formula	symmetry	system	method	remark	result
VW2TaS8	P3m1	-	HSE06+D3(BJ)	-	DOS within ~0.4 eV of E_F 0.099 states/eV per atom; near-E_F spin polarization -13.52 %; largest atomic spin magnetic moment 1.177 μB
Ga2BN2P	Imm2	-	hybrid DFT (HSE06)	-	calculated energy gap 2.12 eV
VCo4Al5	P4/mmm	-	SCAN+rVV10	doubtful: it includes the strain energy of another functional's geometry	formation energy per atom -0.59 eV atom⁻¹
AsSb5	Cm	-	r2SCAN-L	-	DOS within ~0.4 eV of E_F 0.129 states/eV per atom
Ti2CSi	P63/mmc	Sn_Si, 1 in 8	MACE-MPA-0 (machine-learned potential)	-	substitution energy 0.56 eV
La3AuS6	P-1	Y_La (7-fold site), 1 in 9	TM	doubtful: it includes the strain energy of another functional's geometry	substitution energy 0.25 eV
NbNi5	F-43m	V substituting for Nb, 1 in 4	optB88-vdW	doubtful: it includes the strain energy of another functional's geometry	substitution energy 1.09 eV
beta-Cr2N	P-31m	(10-10) surface, 12.3 Å film	DFT (r2SCAN)	-	specific surface energy 2.60 J/m2
BaSiSe3	C2/m	(001) surface, 21.3 Å film	hybrid DFT (HSE06)	-	electron affinity (EA) 2.33 eV
GaNbO4	P2/c	(001) surface, 7.4 Å film	TM	doubtful: it includes the strain energy of another functional's geometry	specific surface energy 1.53 J/m2
Sn3GeSSe7	Cm	sheet, 1 layer	DFT (r2SCAN)	-	electron affinity (EA) 5.36 eV
Fe4SiGe3	Im-3m	-	MACE-MPA-0 (machine-learned potential)	-	compression modulus 242 GPa
Y2PdAg	P4/mmm	-	DFT-PBEsol	-	elastic stiffness constant C13 68.47 GPa; elastic stiffness constant C33 114.7 GPa; elastic stiffness constant C44 33.85 GPa; VRH Poisson's ratio 0.336; polycrystalline longitudinal elastic wave velocity v_l 4.148 km s⁻¹; v_t (polycrystal) 2.060 km s⁻¹
RuPt2Ni2Al5	P4mm	-	DFT-PBEsol	-	DOS within ~0.4 eV of E_F 0.393 states/eV per atom
Ba4In2Te3Se5	P1	-	TASK	-	DOS within ~0.4 eV of E_F 0.066 states/eV per atom
Mg3CdZn3O7	Cm	neutral V_O (site 4 of 7), 28-atom cell	evGW0@r2SCAN	-	calculated maximum bandgap in the neighbourhood of the Fermi energy 3.281 eV; calculated occupied-unoccupied gap 3.281 eV
Ni5Ge	Cmme	-	DFT-PBEsol	-	minimum optical phonon frequency ω_min at the Γ point (imaginary modes negative) 85.90 1/cm
In2Ti2O7	C2/m	(110) surface, 5.2 Å film	DFT-PBEsol	-	specific surface energy 0.96 J/m2
BaPd2Al	Pmmn	(010) surface, 10.4 Å film	DFT-PBEsol	-	WF 3.67 eV
Cs2Hg3Ge2S8 (001)	P-1	8.5 Å film	DFT-PBEsol	-	electron affinity (EA) 3.77 eV
Pt4NiAg (110)	P4/mmm	5.8 Å film	PBEsol+SOC	doubtful	WF 5.34 eV
Co2VSiGe	Cmcm	-	PBEsol+DMFT	-	max. long-lived d moment (PM state) 1.697 μB; max. d-shell μ_inst 2.499 μB; quasi-particle mass in units of the bare band mass 2.612
Ga2AlPAs2 (010)	Imm2	5.9 Å film	DFT (r2SCAN)	-	specific surface energy 0.88 J/m2
Ta2RuNiSi2	R3m	(11-20) surface, 8.1 Å film	MACE-MPA-0 (machine-learned potential)	-	specific surface energy 2.09 J/m2
KEuPdO3 (100)	C2/m	6.3 Å film	DFT-PBEsol	-	net spin moment 1.00 Bohr magnetons per atom
La3Pd2Sn4	C2/m	Sr_La (8-fold site), 1 in 12	DFT (r2SCAN)	-	substitution energy 0.44 eV
CuSbTe (110)	Pnma	8.2 Å film	DFT (LDA)	doubtful: it includes the strain energy of another functional's geometry	specific surface energy 0.57 J/m2
Ti3Pd2	P4/mmm	-	DFT-PBEsol	-	θ_D^el 365.1 K
Hf3NbMo2N6	R3	-	DFT (r2SCAN)	-	cell length a 5.160 Å; c 17.32 Å
PtSSe	-	2D form	TASK	-	ionization potential 6.17 eV
NdSbTe	P4/nmm	-	hybrid DFT (HSE06)	-	calculated energy gap 0.00 eV
Sr2Cu3S4O	Imm2	-	DFT-PBEsol	doubtful: the cell and its end members may not have kept one structure	excess enthalpy over a mechanical mixture of Immm Sr2Cu3O5 and Immm Sr2Cu3S5 84.16 meV atom⁻¹